Calculated properties

1. monoclinic HfO2 (P21/c), F on O's site next to Nb on Hf's site, charge +1, spin 1/2, on the O site with 3 Hf at a mean 2.08 Å, about C1 symmetry, nucleus: Hf with 7 O at 2.04 to 2.25 Å, 3.56 Å from the atom with the most spin: r²SCAN on HSE06 geometries (remark: hardly checked against measurements for such a metal; the isotropic part lacks core polarization) isotropic ¹⁷⁷Hf hyperfine coupling a 7.56 MHz, axial ¹⁷⁷Hf hyperfine coupling b (A∥ = a + 2b) 0.37 MHz